Calculated properties

compound  symmetry  case  theory  remark  result
clausthalite (lead selenide)  -  silicon dopant on a lead site (SiPb), 12.5% Si doping  rev-vdW-DF2  -  calculated HOMO-LUMO gap 0.052 eV
cubic PtBiSb  P2_13, No. 198  -  DFT (r2SCAN)  -  near-Fermi-level density of states (DOS, window half-width ≈ 0.4 eV) 0.250 states/eV per atom
rhombohedral In5AsSb4  R-3m, No. 166  (11-20) facet, film 8.4 angstroms in thickness  HSE12s  -  calculated band gap 0.00 eV
monoclinic NiVO4  C2/c, No. 15  -  PET-OMat-S (machine-learned potential)  -  K0 60 GPa
monoclinic Ge11Si5  Cm, No. 8  neutral silicon-site vacancy (VSi) (site 3 of 5), 48-site supercell, μ_Ge at the Ge-rich limit  DFT (PBEsol)  doubtful  formation energy 2.48 eV
tetragonal AgCu3  P4/mmm, No. 123  -  DFT (r2SCAN)  -  near-Fermi-level density of states (DOS, window half-width ≈ 0.2 eV) 0.279 states/eV per atom
monoclinic NaY2AgSe4  P2/m, No. 10  -  LAK  -  calculated max. energy gap near EF 2.149 eV; calculated HOMO-LUMO gap 2.149 eV
C14 Laves phase LuRe2  -  (10-10) facet, film 4.6 angstroms in thickness  HSEsol  doubtful: it includes the strain energy of another functional's geometry  surface energy 2.71 J/m²
stannite-type Cu2HgSnTe4  -  B substitutional on Cu, sublattice concentration 1/8  hybrid DFT (HSE06)  -  calculated HOMO-LUMO gap 0.000 eV
hexagonal Zr2PdAl3  P6_3/mmc, No. 194  -  hybrid DFT (HSE06)  doubtful: it includes the strain energy of another functional's geometry  ΔHf -0.78 eV per atom
monoclinic Sn4S7Te  Pm, No. 6  neutral tin-site vacancy (VSn) (site 4 of 4), periodic cell with 24 atoms  r²SCAN+D3(BJ)  -  near-Fermi-level density of states (DOS, window half-width ≈ 0.4 eV) 0.049 states/eV per atom
tetragonal TiRuAgAl  I-4m2, No. 119  (100) facet, film 7.5 angstroms in thickness  AM05  -  calculated band gap 0.00 eV